Calculated properties

PBEsol on HSE06 geometries predicts that the C_O-Hf_Zr associate in m-ZrO2 (charge +3, spin 1/2, on the O site with 3 Zr at a mean 2.09 Å, about C1 symmetry, nucleus: Zr with 6 O at 2.06 to 2.21 Å and 1 C at 2.33 Å, 2.33 Å from the atom with the most spin) (remark: the isotropic part lacks core polarization) has an axial ⁹¹Zr hyperfine coupling b (A∥ = a + 2b) of -11.3 MHz.